Calculations on V5ReN3 in Cm, no. 8 with r2SCAN meta-GGA yield a net magnetization of 0.00 μB/atom.

With r2SCAN meta-GGA, we obtain for ZrNb5 in P4/mmm, no. 123 a net magnetization of 0.00 μB/atom.

Calculations on Sc3S4 in C2/m, no. 12 with r2SCAN+rVV10 yield a net magnetization of 0.00 μB/atom.

Calculations on SmNiB4 in Pbam with r2SCAN meta-GGA (remark: 4f moments left out) yield a net magnetization of 0.00 μB/atom.

Calculations on RuVO4 in Pc, no. 7 with r2SCAN meta-GGA yield a net magnetization of 0.00 μB/atom.

With HSE06 hybrid DFT, we obtain for LuTaO4 in P2/c a net magnetization of 0.00 μB/atom.

Calculations on TiTa4Fe6Sb5 in P1 with r2SCAN meta-GGA yield a net magnetization of 0.00 μB/atom.

With HSE06 hybrid DFT, we obtain for LaMo3O6 in P-1, no. 2 a net magnetization of 0.00 μB/atom.

With DFT (PBEsol), we obtain for W2Mo2C3 in P6_3/mmc, no. 194 a net magnetization of 0.00 μB/atom.

With r2SCAN meta-GGA, we obtain for Ba4Y3AgAl4O15 in P6_3mc, no. 186 a net magnetization of 0.00 μB/atom.

Calculations on AgInSiTe4 in I-4, no. 82 with r2SCAN meta-GGA yield a net magnetization of 0.00 μB/atom.

Calculations on KSrBi2O6 in I-42m, no. 121 with r2SCAN meta-GGA yield a net magnetization of 0.00 μB/atom.

With r2SCAN+U, we obtain for CaCu2O4 in Pbcm, no. 57 a net magnetization of 0.00 μB/atom.

With r2SCAN meta-GGA, we obtain for CaGdCo4As4 in P4/mmm, no. 123 (remark: the magnetic order is undecided) a net magnetization of 1.06 μB/atom.

Calculations on Ac2HPO2 in Pbcm, no. 57 with r2SCAN+D4 yield a net magnetization of 0.00 μB/atom.

Calculations on Ba6IrO2 in C2/c with r2SCAN+rVV10 yield a net magnetization of 0.07 μB/atom.

With r2SCAN meta-GGA, we obtain for Ag2InGaTe2Se2 in P1, no. 1 a net magnetization of 0.00 μB/atom.

With r2SCAN meta-GGA, we obtain for SrLaRu2O6 in Pmn21 a net magnetization of 0.30 μB/atom.

Calculations on CoAsTe in P2_13, no. 198 with r2SCAN meta-GGA yield a net magnetization of 0.00 μB/atom.

Calculations on AlTaO4 in I4_1md, no. 109 with r2SCAN meta-GGA yield a net magnetization of 0.00 μB/atom.

Calculations on MgNb2B6 in P6/mmm, no. 191 with r2SCAN meta-GGA yield a net magnetization of 0.00 μB/atom.

With r2SCAN+rVV10, we obtain for Hf4Be2GeSiTe2 in Pmm2, no. 25 a net magnetization of 0.00 μB/atom.

With r2SCAN meta-GGA, we obtain for MoO2 in Pnma, no. 62 a net magnetization of 0.00 μB/atom.

With r2SCAN meta-GGA, we obtain for ZnBe3Te4 in C2, no. 5 a net magnetization of 0.00 μB/atom.

Calculations on TlYO2 in R-3m, no. 166 with r2SCAN+rVV10 yield a net magnetization of 0.00 μB/atom.

With r2SCAN meta-GGA, we obtain for hexagonal YSF a net magnetization of 0.00 μB/atom.

With HSE06 hybrid DFT, we obtain for CdInPS in Pmn2_1, no. 31 a net magnetization of 0.00 μB/atom.

Calculations on Bi6IrO12 in R-3, no. 148 with r2SCAN meta-GGA yield a net magnetization of 0.00 μB/atom.

Calculations on Te2O5 in P2_1, no. 4 with HSE06+D3 yield a net magnetization of 0.00 μB/atom.

Calculations on WO3 in Iba2, no. 45 with HSE06 hybrid DFT yield a net magnetization of 0.00 μB/atom.

With r2SCAN meta-GGA, we obtain for BaAu6In4 in P-6, no. 174 a net magnetization of 0.00 μB/atom.

Calculations on Nb2VO6 in P4_2/mnm, no. 136 with r2SCAN+U+rVV10 yield a net magnetization of 0.00 μB/atom.